Simulation summary

* Sc2Se2Te (space group I-4m2): MS2 theoretical bandgap 0.3 eV
* AlCuTe2 (space group I-42d), -2.4% strain applied along the [110] axis: HSE theoretical bandgap 1.9 eV [lab value: unstrained AlCuTe2 (chalcopyrite, I-42d): band gap 2.06 eV (300 K)]
* Cu3AgOS (space group R3m): GW (G0W0 from PBE) theoretical bandgap 1.8 eV
* MnRh2O4 (space group Fd-3m): r²SCAN theoretical bandgap 1.2 eV
* NaLaHfSnO6 (space group I-4): PBE0@PBE theoretical bandgap 7.0 eV
* ordered Sn0.125Si0.875C (space group P3m1): HSE06@PBE theoretical bandgap 1.5 eV
* Zr2HfN3 (space group P2/m), biaxial ε∥ = +1.5%, (001) plane: GGA-PBE theoretical bandgap 0.0 eV
* TiMg4SiO8 (space group F-43m): PBE0 theoretical bandgap 7.3 eV
* CuSbPCl (space group P3m1), -2.25% biaxial strain in the (0001) plane, other dimensions held: r²SCAN+D3(BJ) theoretical bandgap 0.4 eV
* ordered Hf0.5Ti0.5C (space group C2/m), biaxial ε∥ = +1.2%, (100) plane: r²SCAN theoretical bandgap 0.0 eV
* GeBi2Sb2Te7 (space group P3m1): r²SCAN theoretical bandgap 0.4 eV
* Se (space group Pmc2_1), at 4 GPa: GGA-PBE theoretical bandgap 0.0 eV [lab value: Se (hexagonal tellurium structure) at ambient pressure: band gap 1.8 eV (298 K)]
* Cd2BaS3 (space group Cmmm), at 4 GPa: GGA-PBEsol theoretical bandgap 0.0 eV
* marcasite-type RuP2 (space group Pnnm): HSE theoretical bandgap 1.2 eV [lab value: optical gap 0.8 eV (single crystal, 298 K, contains 0.85 wt% Sn from flux, optical absorption edge)]
* RbC8 (space group P6/mmm), +2% strain applied along the [0001] axis: GGA-PBE theoretical bandgap 0.0 eV [lab value: unstrained RbC8 (phase not stated): band gap 0 eV (a metal, no gap)]
* CuPt-ordered InGaAs2 (space group R3m): HSEsol theoretical bandgap 0.4 eV [lab value: Ga0.5In0.5As (alloy, F-43m): band gap 0.72 eV (polycrystal, 300 K, direct, n = 5e16 to 2.5e18 cm-3, photoconductivity)]